Task: estimate the r2SCAN+rVV10 result for Ag4 cluster adsorbed on the bare WC(0001) surface with W termination (minimum-energy configuration found, non-reacted with the surface) (remark: this method missed its lab check; a larger cell may hold a lower, longer shape).
Answer: energy released per atom when isolated adatoms aggregate into the cluster (positive if exothermic) 0.02 eV, energy required to detach a single atom from the cluster onto the bare surface as an isolated adatom 0.12 eV, E_form per atom (vs. bulk metal) 0.04 eV, Eb/n relative to isolated gas-phase atoms (positive = bound) 3.13 eV and energy required to break up into separate 2- and 2-atom clusters on the surface 0.34 eV

Q: What does RPBE give for Rh_6 on O-terminated TiN(111), O filling every site of the next N layer (minimum-energy configuration found, non-reacted with the surface) (remark: the same calculation in r2SCAN+rVV10 missed its lab check; rests on an intact structure that is metastable against reacting with the surface; the program warned about an electronic state; a cluster changed between flat and heaped in this method; its magnetic state differs between methods; an idealized termination)?
A: The energy released per atom when isolated adatoms aggregate into the cluster (positive if exothermic) is 1.46 eV, the energy required to detach a single atom from the cluster onto the bare surface as an isolated adatom is 2.84 eV, the E_form per atom (vs. bulk metal) is 1.93 eV, the Eb/n relative to isolated gas-phase atoms (positive = bound) is 3.06 eV, the energy required to break up into separate 4- and 2-atom clusters on the surface is 3.83 eV and the energy required to break up into separate 3- and 3-atom clusters on the surface is 4.70 eV.

Q: What does RPBE give for the RuAl(110)-supported Mo_3 cluster (bare support) (minimum-energy configuration found, non-reacted with the surface) (remark: the same calculation in r2SCAN+rVV10 missed its lab check)?
A: The energy released per atom when isolated adatoms aggregate into the cluster (positive if exothermic) is 0.28 eV, the energy required to detach a single atom from the cluster onto the bare surface as an isolated adatom is 0.72 eV, the E_form per atom (vs. bulk metal) is 1.13 eV and the Eb/n relative to isolated gas-phase atoms (positive = bound) is 4.53 eV.

Task: estimate the rev-vdW-DF2 result for a 3-atom ruthenium cluster supported on the bare (10-10) surface of wurtzite ZnO (minimum-energy configuration found, non-reacted with the surface) (remark: the same calculation in r2SCAN+rVV10 missed its lab check; rests on an intact structure that is metastable against reacting with the surface; the flat form isn't level).
Answer: energy released per atom when isolated adatoms aggregate into the cluster (positive if exothermic) 1.77 eV and energy required to detach a single atom from the cluster onto the bare surface as an isolated adatom 2.36 eV